monoclinic ZrO2(-111) hydroxylated to 4.5 bridged OH groups/nm², Br atom (in Br3Zr; bonded to Zr, and to Zr of the surface) of the adsorbed product of the step O-H* + ZrBr4 → O-ZrBr3* + HBr, adsorbate coverage of 0.75 per nm² by HSE06 ΔSCF on r²SCAN+rVV10 geometries (remark: its lab check passed, but had no case like this; the product may have lower forms) -> Br 3d5/2 BE (vs. E_vac of the adsorbate-free surface, one-point calibration to experiment) 73.14 eV
H2 adsorbed on the (0001) surface of ruthenium precovered with 1.9 hfac per nm², 1.59 nm² cell, hfac: hexafluoroacetylacetonate by rev-vdW-DF2 (remark: this method missed its lab check on clean surfaces) -> energy of adsorption (negative = exothermic) -0.58 eV
reaction ScCp2Cl* → ScCpCl* + (Cp)* on Al/Sc-terminated Al3Sc(111) precovered with 10.3 Sc per nm², slab area 2.03 × 10⁻¹⁴ cm² per cell by RPBE//rev-vdW-DF2 (remark: the program warned about an electronic state; DFT didn't follow the whole path; it binds differently on the clean surface; the clean surface's value is doubtful) -> coverage-induced shift of the transition-state energy from its clean-surface value, both relative to the gas phase -1.15 eV
amorphous In-Ga-Zn oxide (In:Ga:Zn = 4:1:1), O atom (of a hydroxyl; neighbours In at 2.21 Å (which has 5 O), In at 2.39 Å (5 O), In at 2.41 Å (5 O); H at 0.968 Å; 0.97 Å from the defect) at interstitial H (charge -1; as a hydroxyl; nearest metals In at 2.6 Å, In at 2.7 Å, In at 2.7 Å, In at 2.7 Å and In at 2.7 Å) by r2SCAN meta-GGA (remark: such values missed their lab check; a learned potential made the glass; the structure isn't a minimum in HSE06; it may ionize in a larger cell; metals trap two of the electrons, and in HSE06 such forms are almost never as stable as charge +1) -> ¹⁷O quadrupole coupling constant (C_Q) -6.82 MHz, EFG asymmetry parameter η 0.53
(0001)-oriented wurtzite AlN between shorted (110)-oriented tungsten electrodes, 8 cation planes thick, bcc W strained to fit the film, abrupt single-domain model, polarized from bottom to top, with one N vacancy in the layer of cation plane 5 from the bottom, one per 42 Å², neutral cell by r²SCAN+rVV10 (remark: not checked against measurements) -> ΔE_vac (ref. N2, 0 K, uncorrected) 5.98 eV, defect-induced change in total Bader electron population of the bottom electrode's host atoms 0.24, electron donation from the defect to the top electrode (TE) atoms by Bader partitioning 0.12
I/NiSi2(111) (adatom, Si-terminated surface, preadsorbed PF3 at 1.7 nm⁻²), slab area 1.15 × 10⁻¹⁴ cm² per cell by optB88-vdW//rev-vdW-DF2 (remark: the same calculation in rev-vdW-DF2 missed its lab check on clean surfaces; an adsorbed state may be short-lived) -> energy of adsorption (negative = exothermic) -2.65 eV, change in adsorption energy relative to the clean surface (positive = weaker binding) -0.12 eV
aqueous conversion of [Ta(HPO4)(H2PO4)(OH)3]⁻ (distorted octahedral, singlet, ligand bound by 3 phosphoryl O, protonated at phosphoryl O ×3) to [Ta(HPO4)(H2PO4)(OH)3(H2O)]⁻ (pentagonal bipyramidal, singlet, ligand bound by 3 phosphoryl O, protonated at phosphoryl O ×3), balanced by liquid water; ligand, in any protonation state: phosphate by LC-ωPBE-D3(BJ)/SMD//B3LYP-D4 with no outer waters (remark: not checked against measurements) -> standard Gibbs free energy change at 25 °C 23.8 kJ/mol
fluorinated monoclinic HfO2(-111), with 18.3 F per nm², surface Hf atom (bonded to 7 O and F; 5.5 Å below the adsorbate-free surface's top heavy atom) beside intact adsorbed InMe3, coverage 0.76 per nm² by PBEsol ΔSCF on r²SCAN+rVV10 geometries (remark: its lab check passed, but had no case like this; the surface is metastable, as it has a lower form; partly dissociated, with a bond stretched by over 18%; its calibration, in a metal, may not carry over; at best metastable, as a reacted form is lower; a bond of the surface opens; less sure for a transition metal in a compound) -> Hf 4f7/2 BE (vs. E_vac of the adsorbate-free surface, one-point calibration to experiment) 23.33 eV